Compound; Space group; Case; measured; Method; Formation energy [eV per atom]
EuI3; Cmcm, orthorhombic; -; -; r2SCAN+rVV10; -1.41
CuInSnS4; P4322, tetragonal; -; -; r2SCAN+rVV10; -0.62
In15RhTe8S16; Cm, monoclinic; -; -; HSEsol; -0.52
Tl2TiS3; C2/c, monoclinic; -; -; r2SCAN+rVV10; -0.98
Sc7Au2Te2; Imm2, orthorhombic; -; -; r²SCAN; -0.86
BaV8O16; P-1; -; -; r2SCAN+U; -2.60
FeIn3Ti2O10; P21, monoclinic; -; -; r2SCAN+U; -2.40
Sc9In6CTe18; Cm, monoclinic; non-spin-polarized; -; r2SCAN+rVV10; -0.95
TmFe4Ge2; P42/mnm; -; -; r²SCAN; -0.27
Sc3Al; P63/mmc, hexagonal; -; -; r²SCAN; -0.29
SrZn2As2; P-3m1, trigonal; -; -; r2SCAN+rVV10; -0.81
TbTiTaO6; Pmn21, orthorhombic; -; -; HSE06; -3.32
ZrVO4; P2/c, monoclinic; -; -; r2SCAN+U; -3.15
CsFeCl4; Pnma, orthorhombic; -; -; r2SCAN+U+rVV10; -1.54
Sc4Mg3Cu; P4/mmm, tetragonal; -; -; PBEsol; -0.08
SbSe2; C2/m, monoclinic; -; -; rev-vdW-DF2; -0.21
Hg3Cd8MoTe12; P1, triclinic; -; -; r2SCAN+rVV10; -0.29
Rh16HfW7O48; Fmmm; -; -; r²SCAN; -1.57
Ag5SiO4; Pnnm, orthorhombic; -; -; r²SCAN; -1.00
SrPt3Ge; P4/nmm; -; -; r²SCAN; -0.78
GaSiSe; R-3m, rhombohedral; -; -; r2SCAN+D4; -0.45
SrCoO3; Cmcm, orthorhombic; -; -; r²SCAN; -1.86
BeTe; F-43m, cubic; non-spin-polarized; -; r2SCAN+rVV10; -0.46
Ti3CSe; Cmcm; -; -; PBEsol; -1.00
Sc5GeTe4; I4/m, tetragonal; -; -; r²SCAN; -1.27
KSH; P21/m, monoclinic; -; KSH (R-3m): formation enthalpy -63.2 kcal/mol (298 K); r2SCAN+rVV10; -0.92
Cu2GeTe3; Imm2, orthorhombic; -; Cu2GeTe3 (phase not stated): formation enthalpy -92 kJ/mol (298 K, EMF); r2SCAN+rVV10; -0.10
YAuO2; P63/mmc; -; -; HSE06; -2.33
MgZr(BO3)2; R-3, rhombohedral; -; -; r2SCAN+rVV10; -3.08
K2TeSe2; Cmc21, orthorhombic; -; -; r2SCAN+rVV10; -0.98
HfTi2Ge; Cmcm, orthorhombic; -; -; r²SCAN; -0.56
Ni2Mn3O8; R-3m, rhombohedral; -; -; r2SCAN+U; -1.65